DFT results

A nanosheet of BiSbS₃ was studied in AM05, where its calculated minimum direct energy gap equals 1.512 eV.
Within DFT-PBEsol, 2H-AlP is found to have a calculated minimum direct energy gap of 2.265 eV. In experiments on AlP (F-43m), the smallest direct gap is 3.56 eV (300 K).